DFT results

According to PBEsol ΔSCF on r²SCAN geometries, a vacancy of Te next to interstitial H in zinc-blende CdTe (F-43m) (charge +1, atom: Cd with 3 Te at 2.76 Å, 3.5 Å from the defect) (remark: such values missed their lab check, which had only other elements) has a Cd 3d core-level shift relative to the perfect crystal of 0.67 eV.
At the r²SCAN ΔSCF level, a Be interstitial defect neighboring a substitutional Cd impurity at the Ga site in wurtzite GaN (charge +1, atom: Cd with 4 N at 2.17 to 2.30 Å, part of the defect) (remark: such values missed their lab check, which had only other elements) shows a Cd 3d core-level binding energy shift relative to substitutional Cd on the Ga site in charge state -1 of 1.05 eV, a Cd 3d BE shift due to initial-state effects, relative to the Cd-on-Ga defect at q = -1 of 1.02 eV and a final-state contribution to the Cd 3d core-level shift relative to Cd on the Ga site in charge state -1 of 0.03 eV.